Simulation summary

FeRu₃P₄ (space group C2) / PBEsol / average distance between Ru and its 6 nearest neighbours: 2.399 Å / average distance between Fe and its 6 nearest neighbours: 2.331 Å
TaCoRu (space group Imma) / PBEsol / average distance between Ru and its 6 nearest neighbours: 2.456 Å
Li₂Sc₂TiRu₃O₁₂ (space group P1) / r²SCAN / average distance between Ru and its 6 nearest neighbours: 1.991 Å